Task: estimate the r2SCAN ΔSCF on r2SCAN+rVV10 geometries result for an O atom (in C4H10AlO4; bonded to C and O) of the adsorbed product of the step O-AlMe(OiPr)* + O3 → O-AlMe(OCMe2-OOOH)* (earlier: AlMe2(OiPr) monomer binds at O-H and loses Me as CH4) on α-cristobalite SiO2(101) with 4.9 single silanols per nm² (coverage 0.61 per nm²) (remark: its lab check passed, but had no case like this; the product may have lower forms).
Answer: O 1s core-electron binding energy (CEBE) from the adsorbate-free substrate's vacuum level on a scale anchored to one measured line 538.69 eV, XPS chemical shift of O 1s from the substrate component 0.72 eV, initial-state part of BE(O 1s) − BE(substrate O 1s) 1.25 eV and final-state (screening) contribution to the O 1s binding energy shift from the substrate line -0.53 eV